DFT results

HSE06 on r2SCAN geometries run on low-density amorphous InGaZnO4 (5.53 g/cm³), O atom (of a hydroxyl; neighbours In at 2.18 Å (which has 5 O), In at 2.30 Å (5 O), In at 2.35 Å (6 O); H at 0.977 Å; 0.98 Å from the defect) at interstitial H (charge +1; as a hydroxyl; nearest metals In at 2.6 Å, In at 2.6 Å, In at 2.7 Å, Ga at 2.8 Å and Ga at 2.8 Å) (remark: such values missed their lab check; a learned potential made the glass; includes a lasting rearrangement of the glass) finished: nuclear quadrupole coupling constant C_Q of ¹⁷O = -4.83 MHz, asymmetry parameter of the nuclear quadrupole interaction = 0.57